Simulation summary

Compound, Space group, Case, Method, Remark, Result
GeAsSe, No. 52, chlorine on the selenium site, r2SCAN+rVV10 with HSE06 band edges, a charge may not be stable; this method missed its lab check on levels, "no-phonon line energy for hole trapping by the defect in charge state 0 1.44 eV; lattice reorganization energy λ (h⁺ capture, initial q = 0) 0.55 eV; mean energy of the phonons coupled to hole capture by a centre of charge 0 15 meV; lower bound on the Huang–Rhys factor S for hole capture in charge state 0 35.5; classical hole capture barrier (q = 0) 0.36 eV; 300 K emission peak width (FWHM) for capture of a VBM hole by the 0 charge state 0.40 eV"
Te-I, -, chromium interstitial defect, DD-RSH-CAM, an unsure finite-size correction; a lower state may be missing; a charge may not be stable; this method missed its lab check on levels, ZPL of the conduction-band-to-defect transition (initial charge state +2) 0.29 eV; relaxation energy for electron capture in charge state +2 0.23 eV; mean phonon energy of the q → q − 1 electron-capture transition with q = +2 7 meV; lower bound on the Huang–Rhys factor S for electron capture in charge state +2 31.5; classical electron capture barrier ΔE_b (initial charge +2) 0.00 eV
cubic CdS, No. 216, arsenic on the sulfur site, DD-RSH-CAM, this method missed its lab check on levels, ZPL of the conduction-band-to-defect transition (initial charge state 0) 1.30 eV; relaxation energy for electron capture in charge state 0 0.50 eV; mean phonon energy of the q → q − 1 electron-capture transition with q = 0 23 meV; lower bound on the Huang–Rhys factor S for electron capture in charge state 0 22.1; classical electron capture barrier ΔE_b (initial charge 0) 0.32 eV; peak emission energy E_em for electron capture at charge 0 (if radiative) 0.80 eV
2H-MoSe₂, -, phosphorus interstitial defect, HSE, a lower state may be missing; this method missed its lab check on levels, ZPL of the conduction-band-to-defect transition (initial charge state 0) 1.05 eV; relaxation energy for electron capture in charge state 0 0.09 eV; mean phonon energy of the q → q − 1 electron-capture transition with q = 0 30 meV; lower bound on the Huang–Rhys factor S for electron capture in charge state 0 3.0; classical electron capture barrier ΔE_b (initial charge 0) 2.49 eV; peak emission energy E_em for electron capture at charge 0 (if radiative) 0.96 eV